* RbKSn2O3 [R-3m], under biaxial strain of -0.5% in the (0001) plane: DFT (PBE) lowest zone-center optical phonon frequency (negative if imaginary) -64.45 1/cm
* TlCuO [Cmcm]: DFT (PBEsol) lowest zone-center optical phonon frequency (negative if imaginary) -109.2 1/cm
* rock salt ZrN, under biaxial strain of +1.6% in the (001) plane: PET-OMAD-S (machine-learned potential) lowest zone-center optical phonon frequency (negative if imaginary) 455.1 1/cm
* CuNi3 [Pm-3m]: DFT (PBE) lowest zone-center optical phonon frequency (negative if imaginary) 168.8 1/cm
* Ti2WMoSi4 [Pm]: PET-MAD-S 1.6 (machine-learned potential) (remark: doubtful: it relaxed to a cell whose proportions differ from the given one's by over 8%) lowest zone-center optical phonon frequency (negative if imaginary) 148.8 1/cm
* Ru3Ir2NiCu2 [C222]: PET-OMat-S (machine-learned potential) lowest zone-center optical phonon frequency (negative if imaginary) 74.41 1/cm
* LuAl3O6 [R3]: SevenNet-0 (machine-learned potential) lowest zone-center optical phonon frequency (negative if imaginary) 153.6 1/cm
* InAl2GaO6 [R3]: r2SCAN meta-GGA lowest zone-center optical phonon frequency (negative if imaginary) 171.1 1/cm
* TlIn3As4 [P3m1]: GFN1-xTB (tight binding) lowest zone-center optical phonon frequency (negative if imaginary) 18.15 1/cm
* CuPt-ordered In2PAs [R3m], -1% uniaxial strain along [0001]: PET-OMAD-S (machine-learned potential) lowest zone-center optical phonon frequency (negative if imaginary) 45.80 1/cm
* HfSiN2O [P2_1]: DFT (PBE) lowest zone-center optical phonon frequency (negative if imaginary) 110.0 1/cm, mean high-frequency relative permittivity 3.968, isotropically averaged refractive index n(λ → ∞) 1.992
* ZrSe2 [P63/mmc]: rVV10 lowest zone-center optical phonon frequency (negative if imaginary) 18.80 1/cm
* LaLuSc2O6 [P4/mmm]: SevenNet-0 (machine-learned potential) lowest zone-center optical phonon frequency (negative if imaginary) -211.2 1/cm
* Ga4SeS3 [P3m1]: PBE+D3(BJ) lowest zone-center optical phonon frequency (negative if imaginary) 20.98 1/cm
* Ni3SeO6 [R3]: PET-OMat-S (machine-learned potential) lowest zone-center optical phonon frequency (negative if imaginary) 161.9 1/cm
* Co2NiSi6 [P-3m1]: r2SCAN meta-GGA lowest zone-center optical phonon frequency (negative if imaginary) 104.3 1/cm
* cubic PbTiO3: DFT (PBEsol) lowest zone-center optical phonon frequency (negative if imaginary) -150.2 1/cm
* In3GaSb4 [P-43m]: MACE-MPA-0 (machine-learned potential) lowest zone-center optical phonon frequency (negative if imaginary) 44.02 1/cm
* Li2HfWO6 [C2]: CHGNet 0.3.0 (machine-learned potential) lowest zone-center optical phonon frequency (negative if imaginary) 67.87 1/cm
* MgZn5Se3Te3 [P3m1]: DFT (PBEsol) lowest zone-center optical phonon frequency (negative if imaginary) 22.95 1/cm
* CuFeC2O6 [R-3]: MACE-MPA-0 (machine-learned potential) lowest zone-center optical phonon frequency (negative if imaginary) 97.33 1/cm
* Ge3Sb4 [P6_3/m]: DFT-LDA lowest zone-center optical phonon frequency (negative if imaginary) -60.13 1/cm
* Al2SbAs [P-4m2]: DFT (PBE) lowest zone-center optical phonon frequency (negative if imaginary) 79.24 1/cm
* 2H-WSe2 [P6_3/mmc], under biaxial strain of +2% in the (0001) plane: PBE+D3(BJ) lowest zone-center optical phonon frequency (negative if imaginary) 25.46 1/cm